According to DD-PBE0 on HSE06 geometries, an interstitial W atom (W_i) in GaN (charge +1, spin 1/2, about Cs symmetry, nucleus: W with 3 N at 1.81 to 2.16 Å and 4 Ga at 2.34 to 2.71 Å, part of the defect and with the most spin) (remark: transition-metal guests' couplings missed their lab check; much of the isotropic part may be the PAW potential's error; the PAW potential made test molecules' isotropic parts too large; the orbital term is left out, and may be large; the isotropic part lacks core polarization) has a ¹⁸³W Fermi contact coupling a_iso of -36.7 MHz.
At the DD-PBE0 on HSE06 geometries level, the W-Sc pair (W_Hf–Sc_Hf) in monoclinic HfO2 (P21/c, #14) (charge 0, spin 1/2, about C1 symmetry, nucleus: W with 7 O at 1.90 to 2.22 Å, part of the defect and with the most spin) (remark: transition-metal guests' couplings missed their lab check; much of the isotropic part may be the PAW potential's error; the PAW potential made test molecules' isotropic parts too large; the orbital term is left out, and may be large; the isotropic part lacks core polarization) shows a ¹⁸³W Fermi contact coupling a_iso of -193 MHz.